First-principles data

When the reaction Si-O + HBr → Si-Br + H-O of one molecule with one Si-O bond in amorphous Si4O5N2 network (at one 1.64 Å bond picked as typical, with the attacked Si bonded to 3 O and 1 N, and the leaving O to 2 Si at an angle of 117° to the bond) is calculated with r2SCAN+rVV10 (remark: a learned potential made the glass; rough, as the saddle's unstable mode wasn't resolved), the ZPE correction to the barrier measured from the separated reactants (free gas and empty glass) is 0.08 eV.
When the reaction Nb-O + NH3 → Nb-NH2 + H-O of one molecule with one Nb-O bond in amorphous Nb2O5 network (at one 3.39 Å bond picked for a low transition state, with the attacked Nb bonded to 5 O, and the leaving O to 2 Nb at angles of 113° and 134° to the bond) is calculated with r2SCAN+rVV10 (remark: a learned potential made the glass; other bonds change too; the attacked bond doesn't fully break; counted from a lower form of the glass), the ZPE correction to the barrier measured from the separated reactants (free gas and empty glass) is 0.03 eV and the ΔE_ZPE for the reaction (starting from the free gas and the empty glass) is 0.10 eV.
When the reaction S-S + H2O → S-OH + H-S of one molecule with one S-S bond in amorphous GeS2 (at one 2.06 Å bond picked for a low transition state, with the attacked S bonded to 1 S and 1 Ge, and the leaving S to 1 S and 1 Ge at an angle of 106° to the bond) is calculated with r2SCAN+rVV10 (remark: a learned potential made the glass; other bonds change too), the ZPE correction to the barrier measured from the separated reactants (free gas and empty glass) is 0.05 eV.
We ran r2SCAN+rVV10 on the reaction N2H4(g) → NH2* + NH2* (dissociative adsorption; NH2 goes to the Al adatom and NH2 to the Al rest atom) at an adatom and the nearest rest atom (bare Al and bare Al) on 2×2 Al adatom structure of clean AlN(0001) (1.00 nm² cell) and found that its change in the transition-state energy on including ZPE, versus separated reactants is -0.01 eV and its ZPE contribution to the overall reaction energy, from the separated reactants to the product is -0.04 eV.
When the etch step (*Ge)SiCl3 + Cl(g) → *Ge• + SiCl4(g) (Cl• breaking the last Si-Ge back bond, from the Si side; once the site has reacted with 2 Cl2) on Si0.5Ge0.5(100)-(2×1) with its dimer atoms each bearing one Cl (at a site where one Si atom starts bonded to Cl at 2.07, Cl at 2.07, Cl at 2.09, Cl at 2.68, Ge at 2.55 Å, 1.22 nm² cell) is calculated with r2SCAN+rVV10 (remark: includes the strain of a crowded layer; one random arrangement of the alloy; without the halogen atom's spin-orbit coupling), the difference in zero-point vibrational energy between the transition state and the separated reactants is 0.01 eV and the change in zero-point energy on adsorption, before reaction is 0.01 eV.
We ran r2SCAN+rVV10 on the reaction Si-O + NH3 → Si-NH2 + H-O of one molecule with one Si-O bond in amorphous Y2Si2O7 network (at one 1.61 Å bond picked for a low transition state, with the attacked Si bonded to 4 O, and the leaving O to 1 Si and 2 Y at angles of 120° and 130° to the bond) (remark: a learned potential made the glass; other bonds change too; rough, as the saddle's unstable mode wasn't resolved; the attacked bond doesn't fully break; a higher saddle may lie on the way) and found that its ZPE correction to the barrier measured from the separated reactants (free gas and empty glass) is 0.09 eV.
When the reaction Hf-O + H2S → Hf-SH + H-O of one molecule with one Hf-O bond in amorphous HfSiO4 network (at one 2.07 Å bond picked as typical, with the attacked Hf bonded to 6 O, and the leaving O to 1 Si and 2 Hf at angles of 100° and 141° to the bond) is calculated with r2SCAN+rVV10 (remark: a learned potential made the glass; the attacked bond doesn't fully break), the ZPE correction to the barrier measured from the separated reactants (free gas and empty glass) is 0.04 eV.
We ran r2SCAN+rVV10 on the reaction NH2* + MeOH → OMe* + NH3 (surface group's replacement) on amorphous Si2N2O with 1.7 NH2, 3.4 OH and 3.4 NH per nm² (1.18 nm² cell) (remark: one patch of a glass that a learned potential made) and found that its vibrational zero-point contribution to the saddle-point energy relative to the reactants at infinite separation is -0.03 eV.
When the reaction O-H* + AlMe3 → O-AlMe2* + CH4 (first ligand exchange) on GaN(0001) with 0.75 ML OH and 0.25 ML H2O on the uppermost Ga atoms (ML per top Ga) (1.05 nm² cell) is calculated with r2SCAN+rVV10 (remark: the polar slab has an unscreened field), the change in the transition-state energy on including ZPE, versus separated reactants is -0.01 eV and the change in the reaction energy on including ZPE, for separated reactants going to separated products is 0.07 eV.
We ran r2SCAN+rVV10 on the reaction Si-OH + H2S → Si-SH + H2O of one molecule with one Si-OH bond in amorphous SiO2 with one OH group to six Si (modelled as Si36O75H6) (at one 1.61 Å bond picked for a low transition state, with the attacked Si bonded to 4 O, and the leaving O to 1 H and 1 Si at an angle of 125° to the bond) (remark: the glass is a bond-switching model; the highest of 2 saddles) and found that its ZPE correction to the barrier measured from the separated reactants (free gas and empty glass) is 0.05 eV.
We ran r2SCAN+rVV10 on the reaction Ta-N + H2 → Ta-H + H-N of one molecule with one Ta-N bond in amorphous Ta3N5 network (at one 2.2 Å bond picked for a low transition state, with the attacked Ta bonded to 6 N, and the leaving N to 4 Ta at angles of 96°, 98° and 160° to the bond) (remark: a learned potential made the glass; the attacked bond doesn't fully break) and found that its ZPE correction to the barrier measured from the separated reactants (free gas and empty glass) is 0.12 eV.
We ran r2SCAN+rVV10 on the etch step (*O)3Si(OH) + HF(g) + NH3(g) → (*O)3SiF + H2O(g) + NH3(g) (HF replacing OH, with NH3 as the proton's relay) on α-quartz SiO2(10-10) with 7.6 vicinal silanols per nm² (1.31 nm² cell) (remark: the saddle covers only a later part of the step) and found that its transition-state ZPVE relative to that of the separated reactants is 0.16 eV.
When the reaction Si-N + H2 → Si-H + H-N of one molecule with one Si-N bond in hydrogenated amorphous silicon carbonitride (SiCN:H) with 21% H (modelled as Si46N32C26H28) (at one 1.74 Å bond picked as typical, with the attacked Si bonded to 2 N and 2 C, and the leaving N to 3 Si at angles of 90° and 129° to the bond) is calculated with r2SCAN+rVV10 (remark: the glass is a bond-switching model; other bonds change too; this glass's gap and easiest reactions may be those of defects; the highest of 2 saddles; the attacked bond doesn't fully break), the ZPE correction to the barrier measured from the separated reactants (free gas and empty glass) is 0.18 eV.